At the DFT-r2SCAN level, Pt₅RuGe₂Si [#6] ((100) biaxial strain, ε∥ = +2%, ε⊥ = 0) shows a density of states within about 0.2 eV of the Fermi level of 0.481 states/eV per atom.
At the HSE06@PBE level, ordered Mg₀.₂₅Cd₀.₂₅Zn₀.₅O [#1] (P1-ordered, unlike-pair fraction 47%) shows a theoretical band gap of 2.39 eV.
At the DFT-r2SCAN level, NbVO₄ [#65] (uniaxial strain ∥ [001]: +2.25%) shows a lattice constant a of 6.504 Å, a lattice constant b of 6.599 Å, a lattice constant c of 3.086 Å, a density of 5.210 g/cm³, a mean distance to the nearest neighbour of 1.984 Å and a shortest distance from Nb to its first shell of neighbours of 1.961 Å.
According to HSE06@PBE, an isolated sheet of GaTe (+3% in-plane uniaxial strain perpendicular to the shortest lattice vector) has a theoretical band gap of 1.83 eV.
At the MACE-MPA-0 (machine-learned potential) level, TiNbO₄ [#65] shows a volume of 11.5 Å³/atom.
According to DFT-r2SCAN, NaHSO4 [P21/c] (+3.6% shear strain between [100] and [010]) has a mean distance to the nearest neighbour of 1.447 Å, a shortest distance from H to its first shell of neighbours of 1.002 Å and a longest distance from H to its first shell of neighbours of 1.005 Å.
At the DFT-PBE level, cubic K2SnBr6 [Fm-3m] (at 2 GPa) shows a volume of 31.7 Å³/atom.
According to DFT (LDA), InBr [Cmcm] has a shear modulus (Hill average) of 11.19 GPa and a Young's modulus (Hill average) of 29.52 GPa.
According to PBEsol+D3(BJ), an isolated sheet of MgGeSe₃ has a density of states within about 0.2 eV of the Fermi level of 0.409 states/eV per atom.
At the BLYP level, NbC [#186] shows a density of states within about 0.4 eV of the Fermi level of 0.542 states/eV per atom.
According to DFT-PBEsol, MoNbN₂ [#123] has a volume of 10.2 Å³/atom.
At the DFT-PBE level, GeSnC [P3m1] shows a density of states at the Fermi level of 0.309 states/eV per atom.
According to DFT-PBEsol, InGaN2 [P3m1] (+2.4% biaxial strain in the (0001) plane) has a volume of 13.8 Å³/atom.
According to PET-MAD-S 1.6 (machine-learned potential), NaZn₂BO₃F₂ [#155] (external pressure of 5 GPa) has a volume of 11.3 Å³/atom.
According to PBE+D3, PrBiTe₂Cl₂ [#99] (uniaxial strain ∥ [110]: -0.5%) has a net moment of 0.33 μB/atom.
At the rigid-ion Morse (force field) level, Ba2ZrSnO6 [Fm-3m] (+1.2% shear strain between [001] and [110]) shows an energy relative to the unstrained cell of 0.583 meV/atom and a shear stress of 1.080 GPa.